When Cr6CN (P-1) is calculated with r2SCAN meta-GGA, the electric field gradient Vzz at C is 0.80 ×10²¹ V/m², the C quadrupolar asymmetry parameter ηQ is 0.51, the electric field gradient Vzz at N is 1.65 ×10²¹ V/m², the N quadrupolar asymmetry parameter ηQ is 0.92, the magnitude of the N quadrupole coupling constant is 0.818 MHz and the N NQR frequency ν_NQR (highest line) is 0.802 MHz.

When lead iridium fluoride (PbIrF7) (P-1) is calculated with r2SCAN+rVV10, the electric field gradient Vzz at Pb is -24.7 ×10²¹ V/m² and the Pb quadrupolar asymmetry parameter ηQ is 0.93.

When OsBrCl3 (P21/c) is calculated with r2SCAN+rVV10, the electric field gradient Vzz at Br is 28.8 ×10²¹ V/m², the Br quadrupolar asymmetry parameter ηQ is 0.19, the magnitude of the Br quadrupole coupling constant is 215 MHz and the Br NQR frequency ν_NQR (highest line) is 108 MHz.

We ran r2SCAN meta-GGA on Fe5Al3B2 (P4/mbm) and found that its electric field gradient Vzz at B is -0.53 ×10²¹ V/m², its B quadrupolar asymmetry parameter ηQ is 0.56, its magnitude of the B quadrupole coupling constant is 0.518 MHz and its B NQR frequency ν_NQR (highest line) is 0.272 MHz.

When rhodium zinc germanide (RhZnGe) (I4/mmm) is calculated with r2SCAN meta-GGA, the electric field gradient Vzz at Rh is -3.90 ×10²¹ V/m², the Rh quadrupolar asymmetry parameter ηQ is 0.00, the electric field gradient Vzz at Zn is 0.36 ×10²¹ V/m², the Zn quadrupolar asymmetry parameter ηQ is 0.00, the magnitude of the Zn quadrupole coupling constant is 1.07 MHz and the Zn NQR frequency ν_NQR (highest line) is 0.321 MHz.

We ran r2SCAN meta-GGA on LaPt2Al2 intermetallic (I4/mmm) and found that its electric field gradient Vzz at La is 11.2 ×10²¹ V/m², its La quadrupolar asymmetry parameter ηQ is 0.00, its magnitude of the La quadrupole coupling constant is 55.7 MHz, its La NQR frequency ν_NQR (highest line) is 11.9 MHz, its electric field gradient Vzz at Al is -0.68 ×10²¹ V/m² and its Al quadrupolar asymmetry parameter ηQ is 0.00.

We ran r2SCAN+rVV10 on Sr4Ba2As3O2 (I4/mmm) and found that its electric field gradient Vzz at Ba is -12.9 ×10²¹ V/m², its Ba quadrupolar asymmetry parameter ηQ is 0.00, its magnitude of the Ba quadrupole coupling constant is 73.7 MHz, its Ba NQR frequency ν_NQR (highest line) is 36.9 MHz, its electric field gradient Vzz at Sr is -9.34 ×10²¹ V/m² and its Sr quadrupolar asymmetry parameter ηQ is 0.02.

We ran r2SCAN+U on olivine FeMnSiO4 and found that its electric field gradient Vzz at Mn is 4.68 ×10²¹ V/m², its Mn quadrupolar asymmetry parameter ηQ is 0.49, its magnitude of the Mn quadrupole coupling constant is 37.4 MHz, its Mn NQR frequency ν_NQR (highest line) is 10.8 MHz, its electric field gradient Vzz at Fe is 17.2 ×10²¹ V/m² and its Fe quadrupolar asymmetry parameter ηQ is 0.42.